First-principles data

* amorphous Al$_2$O$_3$ film surface with an areal OH density of 7.2/nm², full inhibitor layer of hexafluoroacetylacetone (enol) (bound by Hhfac + OH* → C5HO2F6* + H2O), 2.7 molecules per nm² in a 1.11 nm² surface cell: r2SCAN+rVV10 (remark: this method missed its lab check on layers' densities and losses; one patch of a glass that a learned potential made; the slab has a lower form) reaction energy per molecule, averaged over the layer -0.64 eV, energy change on re-adsorption of the most loosely bound inhibitor molecule 0.00 eV
* amorphous TiO$_2$ film surface with an areal OH density of 4.1/nm², reaction O-H* + Hf(MeCp)2Me2 → O-Hf(MeCp)Me2* + MeCpH (Hf(MeCp)2Me2 = dimethylbis(methylcyclopentadienyl)hafnium), 1.46 nm² supercell, gas pressure 10 Pa: transition-state theory on HSE06-D3(BJ)//r2SCAN+rVV10 (remark: r2SCAN+rVV10 missed its lab check on sticking probabilities; an upper limit; one patch of a glass that a learned potential made; with estimated vibrations) log10 of the net rate per site in s⁻¹ at 150 °C, ignoring competing reactions -1.2, log10 of the net rate per site in s⁻¹ at 250 °C, ignoring competing reactions 0.6, log10 of the net rate per site in s⁻¹ at 350 °C, ignoring competing reactions 0.2, log10 of the net rate per site in s⁻¹ at 450 °C, ignoring competing reactions -0.1
* the gas-phase dissociative ionization e⁻ + BH(NMe3) → B(NMe3) + H⁺ + 2 e⁻: CCSD(T)//ωB97X-D3(BJ) (remark: not checked against measurements; a ground state's spin is unsure) 0 K thermochemical limit for the reaction 17.24 eV
* adsorbate-free Ru(0001), N atom (in C10H24N3W; bonded to C and W, and to Ru of the surface; one of 2 alike) of reacted W(NtBu)2(NMe2)2 (split into C10H24N3W (on Ru) and C2H6N (on Ru)), at a coverage of 0.63/nm²: PBEsol ΔSCF on r2SCAN+rVV10 geometries (remark: its lab check passed, but had no case like this; other products may be lower) N 1s core-level binding energy relative to E$_F$ (calibrated against one experimental peak) 397.25 eV
* bare m-HfO$_2$($\bar{1}$11) with adsorbed TiCl$_4$, molecularly adsorbed at 0.76 per nm²: RPA@PBEsol//r2SCAN+rVV10 (remark: not checked against measurements) E$_{ads}$ (negative for stable adsorption) -2.87 eV
* reaction Si(CH3)(N(C(CH3)(NCH3))(CH3))* → SiN(C(CH3)(NCH3))(CH3)* + CH3* on Cu(111): optB88-vdW//rev-vdW-DF2 (remark: the same calculation in rev-vdW-DF2 missed its lab check) activation energy (E$_a$) relative to the adsorbed reactant state 1.41 eV
* amorphous oxide with a metal composition of In:Ga:Zn = 3:1:2, O atom (bonded to 1 In and 2 Ga; 3.69 Å from the defect) at interstitial H (charge +1; as a hydroxyl; nearest metals Zn at 2.3 Å, Zn at 2.4 Å, In at 2.6 Å, In at 2.6 Å and In at 2.8 Å): r²SCAN (remark: such values missed their lab check; a learned potential made the glass) ¹⁷O quadrupole coupling C_Q (eQV_zz/h) 5.22 MHz, quadrupolar asymmetry parameter η$_Q$ 0.25
* cubic aluminum arsenide, As vacancy defect paired with As-site C, lowest-energy configuration for each charge state: r²SCAN (remark: the pair may not be bound; not checked against measurements) (0/2-) level relative to the valence band maximum 1.49 eV, pressure coefficient of the (0/-2) charge transition level with respect to the valence band edge -29 meV/GPa, shift per unit pressure of the (0/-2) trap depth measured from the conduction band edge, E$_C$ − E$_T$ 9 meV/GPa
* adsorbate-free W(110), N atom (in C6H17N3Si; bonded to 2 C and Si) of reacted SiH(NMe2)3 (split into C6H18N3Si (on W) and H (on W)), at a coverage of 0.88/nm²: RPBE ΔSCF on r2SCAN+rVV10 geometries (remark: not checked against measurements; other products may be lower; the hole is probably overscreened in this small cell) ΔE$_B$(N 1s) relative to gas-phase 3DMAS (N bound to 2 C and Si), with Φ of the adsorbate-free surface added to the adsorbate's E$_B$ -0.45 eV
* otherwise H-covered Ge(001)-2×1, reaction SiH4(g) → SiH3* + H* (dissociative adsorption) at the two atoms of one dimer (bare Ge and bare Ge), 2.56 nm² cell: r2SCAN+rVV10 difference in zero-point energy between the transition state and the adsorbed state -0.05 eV, zero-point vibrational energy (ZPVE) correction to the TS energy, relative to the separated reactants -0.01 eV, ΔE$_{ZPE}$ of adsorption, prior to reaction 0.03 eV, zero-point energy correction to the reaction energy from the separated reactants to the product 0.04 eV
* low-density amorphous InGaZnO$_4$ (5.24 g/cm³), O atom (bonded to 1 In, 1 Ga and 1 Zn; 2.72 Å from the defect) at interstitial H (charge +1; as a hydroxyl; nearest metals Ga at 2.4 Å, Zn at 2.4 Å, In at 3.1 Å, Ga at 3.3 Å and Ga at 3.3 Å): LAK on r2SCAN geometries (remark: such values missed their lab check; a learned potential made the glass) ¹⁷O quadrupole coupling C_Q (eQV_zz/h) 4.46 MHz
* atomic Cl adsorbed on amorphous Si3N4 with 4.3 NH2 and 4.3 NH per nm², coverage 0.86 per nm²: HSE06-D3//r2SCAN+rVV10 (remark: not checked against measurements; one small patch, and a learned potential made the glass; the surface is metastable, as it has a lower form; a bond of the surface opens) E$_{ads}$ (negative for stable adsorption) -2.18 eV, energy of adsorption from half an isolated Cl$_2$ molecule -0.86 eV